DFT results

| crystal | symmetry | case | functional | remark | enthalpy of formation [eV/atom] |
|---|---|---|---|---|---|
| Sn3Si5Ge8 | Cm | Cm order with 46% unlike pairs | revTPSS | doubtful: it includes the strain energy of another functional's geometry | 0.08 |